Simulation summary

- BiSbSe$_3$, 2D form, +2.4% in-plane biaxial strain: r2SCAN meta-GGA energy relative to the unstrained cell 8.986 meV/atom, mean in-plane stress, positive in tension 2.041 N/m
- Ga4Al2P3As3 (space group P3m1): PET-OMat-S+D3(BJ) (machine-learned potential) bulk modulus 74 GPa